Computed values

With r2SCAN+rVV10, we obtain for one Kr atom in MgSiO3 in the amorphous state (at one cell's bottleneck, in a ring of 2 Mg, 3 Si and 5 O atoms, centred 1.69 Å from the nearest atom of the undisturbed glass, closest contact Kr to O 2.57 Å, at the transition state) (remark: a learned potential made the glass; bonds of the glass change; counted from a lower form of the glass) a Bader charge on Kr of -0.02 e, a maximum displacement magnitude among the glass matrix atoms of 0.98 Å and a strain energy E_strain of the host glass of 1.79 eV.